| Crystal | Symmetry | System | Functional | Remark | Calculated band gap [eV] | measured |
|---|---|---|---|---|---|---|
| Ge₂MoTaTi₂ | #26 | in the Hf₂TaMoGe₂ lattice | OFR2 | - | 0.00 | - |
| RbNaMnH6 | F-43m | - | HSE06 | - | 4.19 | - |
| CsBr (cesium bromide) | #221 | in the TlBr lattice | evGW@r²SCAN | - | 7.69 | unstrained CsBr (CsCl type, Pm-3m): band gap 7.3 eV (mostly low-temperature values) |
| Cr₃Ga₄Mn | #123 | - | rMS-RPBEl | - | 0.00 | - |
| rutile hafnium oxide | #136 | - | B3LYP | - | 5.94 | HfO2 (phase not stated): band gap 5.8 eV (approximate value) |
| CS₂Sc₄Se | #2 | biaxial ε_∥ = -2.4%, (001) plane | PBEsol | - | 0.00 | - |
| Ag₂GeS₃SeSr | #3 | - | M06-SX | - | 1.46 | - |
| In₂O₃ (indium oxide) | #12 | - | HSE06 | - | 2.48 | In2O3 (phase not stated): optical gap 3.7 eV (direct) |
| CuNbO3 | R-3 | - | CAM-B3LYP | - | 5.19 | CuNbO3 (C2/m): band gap 2.0 eV (approximate value) |
| MgCdMn2Te4 | R3m | - | HSE06 | not the ground state | 1.90 | - |
| Ag₂MnSn | #225 | - | OFR2 | - | 0.00 | - |
| AlB₂Ga₂N₅ | #44 | - | HSE06 | - | 4.21 | - |
| TaMo3S5Te3 | Pm | - | rev-vdW-DF2 | - | 0.00 | - |
| ordered Sn₂.₅Si₀.₅C₂ | #160 | P = 4 GPa | rev-vdW-DF2 | - | 0.00 | - |
| AlSnTe₃ | #162 | - | HSE06+D3(BJ) | - | 1.03 | - |
| Au3Li7 | C2/m | on the lattice of Au3Ag7 | mBEEF | - | 0.00 | - |